DFT results

WNbSe₄, isolated sheet, biaxial strain ε∥ = +1.5% by GFN1-xTB (tight binding) => density of states within about 0.2 eV of the Fermi level 0.727 states/eV per atom, energy relative to the unstrained cell 3.795 meV/atom, mean in-plane stress, positive in tension 1.192 N/m
ZnGeSe₂ (R3̄m, rhombohedral) by PBEsol => density of states within about 0.2 eV of the Fermi level 0.168 states/eV per atom, mean Fermi velocity 5.870 10⁵ m/s
SrAg₄CS (P6̄m2, hexagonal), lattice fixed to that of Na₄SrCS by PBE => density of states within about 0.2 eV of the Fermi level 0.338 states/eV per atom
Zn₃Cu₃P₄ (P4̄3m, cubic) by PBE => density of states within about 0.2 eV of the Fermi level 0.374 states/eV per atom